At the PBE0-D3(BJ) level, gaseous [GaI]2 shows a dipole moment of the molecule, μ of 0.15 D, an energy of the highest-lying occupied molecular orbital of -6.43 eV, a theoretical E_gap (HOMO-LUMO) of 4.47 eV, a zero-point vibrational energy (ZPVE) of 3.5 kJ/mol, a standard entropy S° at 298 K of 397 J/(mol K) and a strongest IR band position (harmonic) of 143 cm^-1.
At the RPBE//r2SCAN+rVV10 level, the reaction AsH3(g) → AsH2* + H* (dissociative adsorption) at the two atoms of one dimer (bare Si and bare Si) on clean Si(001)-2x1 with its in-plane lattice constant changed by +3.0% (2.51 nm² cell) (remark: r2SCAN+rVV10 missed its lab check on barriers) shows an energy barrier measured from the adsorbed state of 0.48 eV, a relative energy of the transition state (zero = separated reactants) of 0.03 eV and a reverse activation barrier Ea(rev) of 1.99 eV.
According to ωB97M-V/SMD//B3LYP-D4 with no outer waters, aqueous-phase [VO(O₂)(OH)(H₂O)₃] (distorted pentagonal bipyramidal, singlet, ligand bound by 2 O; ligand, in any protonation state: peroxide) has a highest occupied orbital eigenvalue εH of -9.235 eV, an energy of the lowest unoccupied molecular orbital (which may be diffuse) of 0.180 eV, a continuum solvation free energy ΔG_solv of -136.9 kJ/mol and a dipole magnitude of 9.40 D.
At the harmonic transition-state theory on rev-vdW-DF2 level, the reaction RuCp2* → Ru(Cp)* + (Cp)* on Ru(0001) precovered with 10.1 H per nm² (1.59 nm² cell) (remark: this method missed its lab check on clean surfaces' barriers; the search may have missed a lower arrangement of the layer; DFT didn't follow the whole path; may be too fast, as any rise to the separated fragments isn't counted) shows a lg(k_fwd/s⁻¹) at 200 °C of -0.9, a lg(k_fwd/s⁻¹) at 300 °C of 1.4, a lg(k_fwd/s⁻¹) at 400 °C of 3.0 and a log10 of the probability of reaction per impinging gas molecule at 300 °C, provided the layer does not block it of -7.4.
According to r2SCAN with semicore states, an O atom (bonded to 2 In and 1 Ga at 1.79 to 2.19 Å) in amorphous 4:2:3 indium-gallium-zinc oxide (defect-free, quenched sample 6) (remark: such values missed their lab check; a learned potential made the glass) has a C_Q (e²qQ/h) of ¹⁷O of -4.35 MHz.
At the ωB97M-V//r2SCAN+rVV10 level, the etch step (*Ge)2(*SiH)GeH + HF(g) + HF(g) → (*Ge)2(*SiH)GeF + HF(g) + H2(g) (HF replacing H, with a second HF as the proton's relay) on H-terminated Si₀.₅Ge₀.₅(100)-(2×1) surface with one H per dimer atom (1.22 nm² cell) (remark: r2SCAN+rVV10 missed its lab check on barriers; one random arrangement of the alloy) shows an energy barrier from the adsorbed state of 1.28 eV, an apparent activation barrier relative to the separated reactants of 0.77 eV and a backward barrier from an intermediate of 1.66 eV.
At the HSE06 ΔSCF on r2SCAN+rVV10 geometries level, a surface Ga atom (bonded to 3 As, and to N of the adsorbate; 0.1 Å below the adsorbate-free surface's top heavy atom) beside the adsorbed product of the step SiMe3(NMe2) → SiMe3* + NMe2* on bare GaAs(110) (coverage 0.74 per nm²) (remark: its lab check passed, but had no case like this; its calibration, in a metal, may not carry over; the product may have lower forms) shows a binding energy Eb of the gallium 2p3/2 level with respect to the vacuum level of the surface without adsorbates (calibrated to one measured line) of 1121.51 eV.
According to r2SCAN+rVV10, a Si atom (in C3H9Si; bonded to 3 C, and to Al of the surface) of the adsorbed product of the step SiMe3(NMe2) → SiMe3* + NMe2* on bare (111)-oriented aluminum surface (coverage 0.91 per nm²) (remark: the product may have lower forms) has a distance from Si to its nearest bonded C neighbour of 1.88 Å, a longest Si–C bond length of 1.89 Å, a silicon–aluminum bond distance to the surface of 2.55 Å and a vertical distance above the highest heavy atom of the adsorbate-free surface of 2.8 Å.